Formula; Symmetry; Theory; VRH shear modulus G [GPa]; Isotropic Young's modulus in the Voigt–Reuss–Hill (VRH) scheme [GPa]; Highest phonon frequency at q = 0 for the cell used in the calculation [cm⁻¹]; E_mix (ref. La₂W₃O₁₂ and Lu₂W₃O₁₂, both C2/c) [meV atom⁻¹]; ν_H; Polycrystalline longitudinal sound velocity [km/s]
LaLuW₃O₁₂; Cc; PET-OMAD-S (machine-learned potential); 24.02; 61.79; 941.2; 8.242; 0.286; 3.347